First-principles data

compound & symmetry & system & method & remark & result \\
\hline
a-InGaZnO (In:Ga:Zn = 1:2:1) & - & O atom (bonded to 1 In, 1 Ga and 1 Zn at 1.83 to 2.16 Å), defect-free, quenched sample 2 & LAK on r2SCAN geometries & such values missed their lab check; a learned potential made the glass & quadrupole coupling C_Q of ¹⁷O 4.21 MHz \\
LiBi & P4/mmm, No. 123 & - & RPBE + Boltzmann transport & the same calculation in r2SCAN missed its lab check & phonon-limited resistivity at 673 K (along a) 23.7 μΩ cm; phonon-limited resistivity at 673 K (along c) 54.5 μΩ cm; phonon-limited resistivity at 673 K (averaged over directions) 29.2 μΩ cm \\